Simulation summary

crystal & space group & method & bulk modulus [GPa] \\
\hline
Ag3GeS4 & #31 & GGA-PBEsol & 67 \\
Fe2CuAl2Ga & I4/mmm & SevenNet-0 (machine-learned potential) & 134 \\